With vdW-DF, we obtain for the SrCa2Ga2 (100) surface (I4/mmm, tetragonal) (film thickness 12.1 Å) a vacuum work function of 1.76 eV.
Calculations on the ZrPdAg (11-20) surface (P63/mmc, hexagonal) (film thickness 4.7 Å) with r²SCAN yield a vacuum work function of 4.22 eV.